Simulation summary

BaMg6Zn2 [P4/mmm] by r2SCAN meta-GGA → spectral extent of optical hyperbolicity 0.00 eV, mean ε2 over 800–2500 nm (interband only, no Drude term) 45
Cu2ZnSiTe2S2 [Fmm2] by HSE06 hybrid DFT → calculated energy band gap 1.0 eV
SrRh4B4 [P4_2/n] by r2SCAN meta-GGA → incompressibility 203 GPa
NiPd3Ge4 [Pm] by r2SCAN meta-GGA → absorptive part of the interband relative permittivity at 3 eV 15, absorptive part of the interband relative permittivity at 5 eV 9.5
RbMg4Mn6O15 [Im-3m] by r2SCAN+U → calculated energy gap for the semiconducting spin direction 4.21 eV
La2RhGe2 [C2/m] by r2SCAN meta-GGA → distance between nearest germanium atoms 2.51 angstrom, Rh–Ge nearest-neighbor distance 2.54 angstrom, La–Rh nearest-neighbor distance 2.97 angstrom, La–Ge nearest-neighbor distance 3.09 angstrom
Eu3SbN [Pm-3m] by r2SCAN+rVV10 → spontaneous magnetization 1.98 T, spin polarization of the density of states at the Fermi level 95 %
Ti2TeSe6 [C2/m] by r2SCAN+rVV10 → elastic constant C46 18.8 GPa
SrCa3Ni [Pmn2_1] by r2SCAN+rVV10 → unscreened Drude ħω_p 2.18 eV, minimum unscreened ħω_p over polarizations 1.94 eV, lowest-energy plasmon 5.02 eV, plasmonic quality factor −ε1/ε2 at 633 nm 1.2, solar energy absorption of an opaque layer 32 %, fraction of daylight transmitted by a 10-nm-thick film 50 %
Ni5Si3 [I4cm] by r2SCAN meta-GGA → real dielectric function ε1(633 nm) -0.56, dielectric loss factor ε″ at 633 nm wavelength 21
β-potassium silanide [Pnma] by r2SCAN shifted to the HSE06 gap → refractive index along the a axis at 589 nm 2.01, index of refraction for b-polarized light (589 nm) 2.14, refractive index along the c axis at 589 nm 2.00
CuAlSnS4 [Imma] by r2SCAN shifted to the HSE06 gap → refractive index along the a axis at 589 nm 3.05, index of refraction for b-polarized light (589 nm) 2.96, refractive index along the c axis at 589 nm 3.05
La3Cu7Zn2 [R-3m] by r2SCAN meta-GGA → incompressibility 82 GPa
Sc2CuSi3 [Fmmm] by r2SCAN meta-GGA → Sc-3d N(EF) per eV per Sc atom 0.60, Cu-3d N(EF) per eV per Cu atom 0.064, Si-3p N(EF) per eV per Si atom 0.093
LiFe2Cl6 [C2] by HSE06 hybrid DFT → calculated minimum direct band gap 1.95 eV
La4TeS3 [P63/mmc] by r2SCAN+rVV10 → unscreened Drude ħω_p 2.65 eV, minimum unscreened ħω_p over polarizations 1.02 eV, lowest-energy plasmon 2.14 eV, above-plasmon transparency window width 0.00 eV, plasmonic quality factor −ε1/ε2 at 633 nm 1.1, solar energy absorption of an opaque layer 44 %
K3Mn2Br2F5 [I4/mmm] by HSE06 hybrid DFT → calculated minimum direct band gap 5.45 eV
K2BaZn2O4 [C2/m] by r2SCAN meta-GGA → ΔHf -1.8 eV per atom
Gd2MoO6 [I-42m] by r2SCAN meta-GGA → shear modulus G 26.7 GPa, Young's modulus 74.8 GPa, Poisson ratio 0.40, density ρ 6.33 g/cm³, bulk modulus B 125 GPa, A^U 3.3
SrPtGa2 [Cmcm] by r2SCAN meta-GGA → volume 22 Å³ per atom
Ba2CuWO6 [C2/m] by r2SCAN meta-GGA → B/G 2.41, longitudinal speed of sound 4.79 km s⁻¹, transverse wave speed cT 2.47 km s⁻¹, Debye velocity 2.77 km s⁻¹, Debye temperature θD 343 K, minimal lattice thermal conductivity (k_min) 0.94 W m⁻¹ K⁻¹
Bi5O7F [P-1] by r2SCAN+rVV10 → volume 17 Å³ per atom
Ni6IrPd [P4/mmm] by r2SCAN meta-GGA → average Bader volume of Ni 10.5 Å3, average Bader volume of Ir 16.1 Å3, average Bader volume of Pd 14.8 Å3
Cs3MoReO8 [R3m] by r2SCAN shifted to the HSE06 gap → long-wavelength index of refraction 1.78, optical permittivity ε_opt 3.17, index of refraction n for 589 nm light 1.81, double refraction at long wavelengths 0.002, birefringence at a wavelength of 589 nm 0.003, constringence 36